First-principles data

Formula; Symmetry; System; Functional; Nuclear quadrupole coupling constant (NQCC) of gallium-69 [MHz]; net unpaired spin inside the atomic Voronoi polyhedron [electrons]
wurtzite GaN; P63mc; N_Ga defect, charge -1, spin 1/2, about Cs symmetry, nucleus: Ga with 4 N at 1.93 to 2.14 Å, 3.08 Å from the atom with the most spin, mean of 2 alike; DD-PBE0 on HSE06 geometries; 24.1; 0.006